Calculations on Ga₅Ir₆Ni (space group Immm) with r2SCAN yield an Ir–Ga nearest-neighbor distance of 2.57 angstrom and a Ni–Ir nearest-neighbor distance of 2.61 angstrom.

Calculations on AgLaBaO₃ (space group P2₁/m) with r²SCAN + SOC yield a spin splitting of the valence band of 0.00 meV, a coefficient α of the SOC-induced valence-band spin splitting of 0.00 eV Å, a magnitude of the conduction-band spin splitting of 0.00 meV and a conduction-band spin-splitting coefficient α of 0.00 eV Å.